crystal; space group; case; theory; result
CuAgCd2Ga2Se6; No. 1; -; r2SCAN; "highest zone-centre vibration of the computed cell 266.3 cm⁻¹; energy of mixing from AgCdGaSe3 and CuCdGaSe3 in the Cm structure 5.329 meV/atom"
Al2BN2P; Imm2; -; PBEsol; bulk modulus 182 GPa
La2Zn2PSbO2; No. 99; uniaxially strained by +3% along [100], zero transverse strain; GAM; "energy relative to the unstrained cell 5.938 meV/atom; uniaxial stress, positive in tension 3.494 GPa"
Mg3RhGa2; Immm; +2% uniaxial strain along [100]; PBEsol; lowest optical phonon at the zone centre (negative if imaginary) 78.62 cm⁻¹
Ga2Al2As3Bi; No. 42; -; LDA; volume 24.2 Å³ per atom
HfMoGe; No. 62; biaxially strained by +4.5% in the (100) plane, cell otherwise fixed; HISS; "density of states within about 0.4 eV of the Fermi level 0.301 states/eV per atom; energy relative to the unstrained cell 85.13 meV/atom; mean in-plane stress, positive in tension 16.21 GPa"
MgZn2SSe2; No. 119; biaxially strained by +3% in the (100) plane; GLLB-SC; theoretical band gap 2.92 eV
Li6YLuAs4; No. 12; -; PBEsol; volume 16.7 Å³ per atom
ScPdSn; F-43m; -; PBEsol; "elastic constant C44 32.92 GPa; Poisson's ratio (Hill average) 0.350; longitudinal speed of sound in a polycrystal 4.625 km/s; transverse speed of sound in a polycrystal 2.219 km/s; elastic Debye temperature 268.9 K"
Li2Ag2TiS4; C222; -; PBEsol+DMFT; theoretical band gap 1.51 eV
NaSrAlF6; No. 149; -; PBEsol; static permittivity 7.8
CdInPS; No. 160; -; PBEsol; energy of formation -0.41 eV per atom